Computed values

monoclinic ordered Ge0.125Si0.875 [Pm]
functional: GFN1-xTB (tight binding)
atomic volume: 22.3 Å³ per atom